DFT results

monoclinic Ge2Si2TaTi (C2, monoclinic) | HSE06 | theoretical band gap 0.00 eV
W4Ru3 (R3m), on the lattice of W4Mo3 | r2SCAN | theoretical band gap 0.00 eV
MgSn2HgTe4 (P2/m) | PBEsol | theoretical band gap 0.00 eV
tetragonal Cl2Cs2I2Sn (I4/mmm, tetragonal), (100)-plane biaxial strain: -0.8% | r2SCAN+rVV10 | theoretical band gap 1.75 eV [measured: unstrained Cl2Cs2I2Sn (I4/mmm): band gap = 2.62 eV]
tetragonal BaCu2O2 (I41/amd, tetragonal), [001]–[100] shear strain: +4.5% | PBEsol+D3(BJ) | theoretical band gap 1.27 eV
Zn2HfTiO6 (R3) | PBE0+SOC | theoretical band gap 5.64 eV
trigonal F6MgZn2 (P-31m, trigonal) | rev-vdW-DF2 | theoretical band gap 4.20 eV
CaLaAgGa (F-43m) | HSEsol | theoretical band gap 0.00 eV
RbCdSbBr3Cl3 (P1), +1.6% uniaxial strain along [100] | r2SCAN0+SOC | theoretical band gap 4.53 eV
tetragonal GaOSc2Y (P4/mmm, tetragonal) | PBEsol | theoretical band gap 0.00 eV
rhombohedral magnesium cyanamide (MgCN2) (R-3m, rhombohedral) | GW (G0W0@r2SCAN) | theoretical band gap 6.51 eV
rhombohedral ordered GaP0.6Sb0.4 (R3m, rhombohedral), (11-20)-plane biaxial strain: +3% | HSE06 | theoretical band gap 0.00 eV
tetragonal Bi2HgSn (I-42d, tetragonal) | HSE06 | theoretical band gap 0.00 eV
pyroxene-type BiGaO3 | TASK | theoretical band gap 3.35 eV
LiBSe2 (I-42d), at 3 GPa | WC | theoretical band gap 1.74 eV
tetragonal ordered ZrTiSi0.25Ge0.75 (I4mm, tetragonal) | LDA | theoretical band gap 0.00 eV
monoclinic CoMgPt2 (C2/m, monoclinic) | HSE06 | theoretical band gap 0.00 eV
tetragonal lutetium tantalate (LuTaO4) (I-4m2, tetragonal) | HSE06 | theoretical band gap 4.15 eV
rhombohedral NiO6Sn2Zn (R3, rhombohedral) | HSE06 | theoretical band gap 3.21 eV
monoclinic BiInSb2Te6 (Cm, monoclinic) | v2-sregTM | theoretical band gap 0.34 eV
rhombohedral AuCaGaSr (R3m, rhombohedral) | HSE06 | theoretical band gap 0.00 eV
Ag4Au2TaNbS8 (P-4m2) | DD-RSH-CAM | theoretical band gap 2.90 eV
rhombohedral In4P4SZn (R3m, rhombohedral) | r2SCAN | theoretical band gap 0.98 eV
monoclinic CLaS (C2/m, monoclinic) | RS-DDH+SOC | theoretical band gap 2.80 eV